DFT results

Q: What does HSE06 hybrid DFT give for the point defect Re_W in hexagonal tungsten carbide (1 in 18)?
A: The energy of substitution is 0.0 eV.

Task: estimate the HSE06+D3(BJ) result for YHBr₂ (R3m, #160).
Answer: calculated maximum bandgap in the neighbourhood of the Fermi energy 4.596 eV and calculated highest occupied to lowest unoccupied eigenvalue gap 4.596 eV

Q: What does HSE06 hybrid DFT give for Cr₃CoTe₄Br₄ (P1, #1)?
A: The maximum spin magnetic moment on a single atom is 3.383 Bohr magnetons.

Q: What does TM give for the Ir-Co compound IrCo₁₁ (P-6m2, #187)?
A: The DOS near EF (about ±0.4 eV) is 0.951 states/eV per atom, the near-EF spin polarization is -49.49 % and the maximum spin magnetic moment on a single atom is 1.717 Bohr magnetons.

Task: estimate the r2SCAN meta-GGA result for a neutral Cu interstitial in BaSrAl4O8 (P-31m) (42-atom cell).
Answer: greatest distance moved by any host atom 0.227 Å

Task: estimate the r2SCAN+rVV10 result for the (100) surface of MoRh2Co (I4/mmm) (3.8 Å film).
Answer: DOS near EF (about ±0.2 eV) 1.059 states/eV per atom and maximum spin magnetic moment on a single atom 2.045 Bohr magnetons

Task: estimate the optB88-vdW result for SnGe11 (Cm).
Answer: DOS near EF (about ±0.4 eV) 0.050 states/eV per atom

Q: What does HSEsol give for the point defect I_Te (site 4 of 5) in HfSeTe (Cm, #8) (1 in 10)?
A: The DOS near EF (about ±0.4 eV) is 0.216 states/eV per atom.

Task: estimate the SOGGA result for the point defect In_Ge in hafnium germanide (Hf₃Ge₂) (P4/mbm, #127) (1 in 12).
Answer: DOS near EF (about ±0.4 eV) 0.660 states/eV per atom

Task: estimate the HSE06 hybrid DFT result for the (010) surface of Ba-Zn-Al compound Ba₂ZnAl₂ (Immm, #71) (13.7 Å film) (remark: doubtful: it includes the strain energy of another functional's geometry).
Answer: surface energy σ 0.7 J m-2

Task: estimate the r2SCAN+rVV10 result for the (001) surface of Pd2AsSe (P21/c) (5.7 Å film).
Answer: electron work function 5.1 eV

Task: estimate the DFT (PBEsol) result for the point defect Zn_Cu in barium copper nitride (BaCuN) (P4₂/mmc, #131) (1 in 8).
Answer: DOS near EF (about ±0.4 eV) 0.269 states/eV per atom